## La2NiPtGe4 in C2/m, 2 + 2 superlattice
r2SCAN results
average distance from Ni to its 5 nearest neighbors: 2.409 Å
average distance from Pt to its 5 nearest neighbors: 2.520 Å

## monoclinic La2CoNiCu2Si4 in P2_1/m, superlattice period 2 + 2
r2SCAN results
average distance from Ni to its 5 nearest neighbors: 2.372 Å
average distance from Co to its 5 nearest neighbors: 2.341 Å